* 4H-silicon carbide (P6_3mc, no. 186), Ni_Si center, 4H polytype, hexagonal silicon site, q = -1, 3 unpaired spins, without phonon-carrier scattering, defect density 1e20 cm⁻³, orientation-averaged: r²SCAN + T-matrix and Boltzmann transport (remark: this method missed its lab check on dopants that give free carriers; the defect's scattering is probably a little low; leaves out scattering by the defect's spin or reorientation) κ_lat at 300 K with the defect modeled as a pure force-constant perturbation 316 W/m·K